First-principles data

According to DFT-r2SCAN, Ag2F3 [C2/c] has a second-order elastic constant C46 of -1.7 GPa.

At the DFT-r2SCAN level, La2Ga3Si [P-6m2] shows a d_NN(Ga–Ga) of 2.45 Å, a Ga–Si nearest-neighbor distance of 2.45 Å and a La–Ga nearest-neighbor distance of 3.30 Å.